First-principles data

- Mg2ScPd2 in P-3m1, (10-10) surface, 11.7 Å film: r2SCAN+SOC (remark: doubtful: it includes the strain energy of another functional's geometry) surface formation energy 1.28 J/m²
- Nb8Fe in Fmmm, no. 69, (001) slab, thickness t = 20.5 Å: N12 (remark: doubtful: it includes the strain energy of another functional's geometry) surface formation energy 2.53 J/m²
- Ag2Zn8Ga in C2/m, no. 12, (001) slab, thickness t = 12.7 Å: HISS (remark: doubtful: it includes the strain energy of another functional's geometry) surface formation energy 0.92 J/m²
- MgLa2NbO6 in R-3, no. 148, (11-20) slab, thickness t = 5.7 Å: HSE06 (remark: doubtful: it includes the strain energy of another functional's geometry) surface formation energy 0.92 J/m²